amorphous InGaZnO4, 9 non-hydroxyl O atoms (those within 4 Å of the defect) at interstitial H (charge +1; as a hydroxyl; nearest metals Zn at 2.3 Å, Zn at 2.5 Å, In at 2.5 Å, In at 2.6 Å and In at 2.8 Å) by r2SCAN (remark: not checked against measurements; a learned potential made the glass; without the cell's charged background, about 0.2 eV higher per unit of positive charge) => site-averaged initial-state O 1s CLBE shift relative to the same sites without the defect 0.08 eV
amorphous In-Ga-Zn oxide (In:Ga:Zn = 10:1:1), 12 non-hydroxyl O atoms (those within 4 Å of the defect) at interstitial H (charge -1; as a hydroxyl; nearest metals In at 2.6 Å, Ga at 2.7 Å, In at 2.7 Å, In at 3.1 Å and Zn at 3.2 Å) by r2SCAN (remark: not checked against measurements; a learned potential made the glass; metals trap two of the electrons, and in HSE06 such forms are almost never as stable as charge +1; includes a lasting rearrangement of the glass; without the cell's charged background, about 0.2 eV higher per unit of positive charge) => site-averaged initial-state O 1s CLBE shift relative to the same sites without the defect -0.02 eV
amorphous indium gallium zinc oxide with an atomic ratio of In:Ga:Zn = 1:1:2, 12 O atoms (those within 4 Å of the defect) at an O vacancy holding one H (charge -1; as H on metal; the missing O was bonded to 1 In and 2 Zn; nearest metals Zn at 1.9 Å, Zn at 2.3 Å, Zn at 2.9 Å, In at 2.9 Å and Zn at 3.3 Å) by r2SCAN (remark: not checked against measurements; a learned potential made the glass; it may ionize in a larger cell; metals trap two of the electrons, and in HSE06 such forms are almost never as stable as charge +1; includes a lasting rearrangement of the glass; without the cell's charged background, about 0.2 eV higher per unit of positive charge) => site-averaged initial-state O 1s CLBE shift relative to the same sites without the defect 0.12 eV
amorphous In-Ga-Zn oxide (In:Ga:Zn = 2:1:1), 14 O atoms (those within 4 Å of the defect) at an O vacancy holding two H (charge 0; as two H on metals; the missing O was bonded to 2 Ga and 1 Zn; nearest metals Ga at 1.9 Å, Zn at 1.9 Å, Ga at 2.2 Å, Ga at 2.8 Å and In at 3.6 Å) by r2SCAN (remark: not checked against measurements; a learned potential made the glass; includes a lasting rearrangement of the glass) => site-averaged initial-state O 1s CLBE shift relative to the same sites without the defect -0.01 eV